First-principles data

At the CAM-B3LYP level, B2 CsI shows a calculated E_g (CAM-B3LYP) of 7.74 eV. Experimentally, it has a band gap of 6.4 eV (B2 (CsCl type), at zero pressure). At the r2SCAN level, a neutral vacant N site in tetragonal titanium molybdenum nitride (Ti5MoN6) in P4/mmm shows a vacancy-induced change in total magnetic moment of 0.00 Bohr magnetons. At the the study of doping limits (r2SCAN, against HSE06's band edges) level, tetragonal ordered BeGe0.5Si0.5P2 in I-4 shows an n-type doping limit below the conduction band minimum of -0.36 eV, a p-type dopability limit above the valence band edge of -0.08 eV and a min(n-type doping limit below CBM, p-type doping limit above VBM) of -0.36 eV. At the r2SCAN level, tetragonal scandium cobalt germanide (Sc4Co4Ge7) in I4/mmm shows a magnetization M of 0.00 Bohr magnetons per atom. At the PBEsol level, the (211) surface of ZrIr in Pnma shows a vacuum work function of 4.06 eV. At the r2SCAN level, orthorhombic lanthanum vanadium oxide (LaVO4) in Cmce shows a magnetization M of 0.00 Bohr magnetons per atom. At the r2SCAN+rVV10 level, tetragonal ordered Hg0.25Zn3.75Ga0.5Al0.5S4Cl3 in P-4 shows a formation energy from the elements of -1.13 eV/atom. According to HSE06, rhombohedral PbZn2GeO6 in R3 has a calculated minimum direct band gap of 2.46 eV and a bandgap calculated with spin–orbit coupling (SOC) of 2.40 eV. At the r2SCAN level, monoclinic hafnium tin nitride (Hf5SnN8) in C2/m shows a bulk modulus of 201 GPa. At the r2SCAN level, a (1 1 2)-oriented tetragonal ordered BeGe0.5Si0.5As2 surface in I-4 (remark: may be polar) shows a surface energy per unit area of 1.13 J/m^2. According to r2SCAN, the (116) surface of SmTc2Si2 in I4/mmm has a surface energy per unit area of 1.79 J/m^2. At the r2SCAN level, tetragonal BaLaZr2SbO5 in P4/nmm shows a formation energy from the elements of -3.11 eV/atom. At the HSE06 level, hexagonal silver copper aluminum oxide (AgCuAl2O4) in P-6m2 shows an atomic volume of 10.5 Å³/atom. According to r2SCAN, Sc2HfN in R-3m (remark: the magnetic order is undecided) has a magnetization M of 0.00 Bohr magnetons per atom. At the r2SCAN+rVV10 level, orthorhombic potassium zirconium selenide (KZr2Se4) in Pnma shows a formation energy from the elements of -1.60 eV/atom. According to r2SCAN, the (1 0 0) facet of tetragonal rhodium tantalum oxide (RhTaO4) in I41md has a r2SCAN molecular adsorption energy of H2 of -0.90 eV.